Calculated properties

Compound, Case, Method, Remark, "Core-level B 1s binding energy (from the vacuum level of the adsorbate-free surface, calibrated to one measured line) [eV]"
"SiO2(101) (α-cristobalite, single SiOH: 4.9 nm⁻²)", "B atom (in C4H10BO2; bonded to 2 O, and to O of the surface) of the adsorbed product of the step O-H* + B(OEt)3 → O-B(OEt)2* + EtOH, coverage 0.61 per nm²", HSE06 ΔSCF on r²SCAN+rVV10 geometries, "its lab check passed, but had no case like this; the product may have lower forms", 198.20